formula; case; functional; remark; highest harmonic wavenumber of the defect's atoms, with the host held [cm-1]; Bader charge of that F [e]
F-for-O substitution in amorphous Ga-Zn oxide with 1 Ga to every 1 Zn; charge +1, as a fluoride ion, with F bonded to Ga at 1.92 Å, Ga at 2.06 Å; DFT (r2SCAN); a learned potential made the glass; 438; -0.81
interstitial F in amorphous In-Ga-Zn-O with an In:Ga:Zn atomic ratio of 2:3:1; charge -1, as a fluoride ion, with F bonded to In at 2.12 Å, In at 2.17 Å; DFT (r2SCAN); a learned potential made the glass; 400; -0.78
F at an interstitial site in amorphous In-Ga oxide (In:Ga = 1:5 at. ratio); charge -1, as a fluoride ion, with F bonded to Ga at 1.83 Å, In at 2.15 Å; DFT (r2SCAN); a learned potential made the glass; 506; -0.77
F-for-O substitution in amorphous In-Zn oxide with 1 In to every 5 Zn; charge +1, as a fluoride ion, with F bonded to Zn at 1.96 Å, Zn at 2.17 Å, Zn at 2.20 Å, Zn at 2.39 Å; DFT (r2SCAN); a learned potential made the glass; 377; -0.80